- GdTeF (P4/nmm): SevenNet-l3i5+D3(BJ) (machine-learned potential) bulk modulus B 83 GPa
- MoTa2N3 (R32, #155): HSE12s bulk modulus B 388 GPa
- ordered ZnS0.25Te0.75 (Cm, #8): PET-OMat-S (machine-learned potential) bulk modulus B 47 GPa
- Lu2CsF7 (Cmmm, #65): SevenNet-0 (machine-learned potential) bulk modulus B 70 GPa
- Ga2Ta3 (P4/mbm, #127): PET-OMAD-S (machine-learned potential) bulk modulus B 184 GPa
- La2Ba2O2Se2S (C2/m, #12): DFT (PBEsol) bulk modulus B 48 GPa
- Al6AgCuNi4 (C2/m, #12): PET-OMat-S (machine-learned potential) bulk modulus B 141 GPa
- Pb3Bi2S6 (R-3m): DFT (LDA) bulk modulus B 53 GPa